First-principles data

According to GGA-PBEsol, Ru4Ag2Cu5Ni [Cm] has an average nearest-neighbor distance around Cu (CN = 12) of 2.636 Å and an average nearest-neighbor distance around Ni (CN = 12) of 2.618 Å.
At the r2SCAN meta-GGA level, PtCo2Cu2Al5 [C2/m] shows an average nearest-neighbor distance around Cu (CN = 12) of 2.596 Å.
At the r2SCAN meta-GGA level, V2CuNi5 [Cmmm] shows an average nearest-neighbor distance around Cu (CN = 12) of 2.499 Å.
According to r2SCAN meta-GGA, PtCuAg4 [C2/m] has an average nearest-neighbor distance around Cu (CN = 12) of 2.796 Å and an average nearest-neighbor distance around Ag (CN = 12) of 2.831 Å.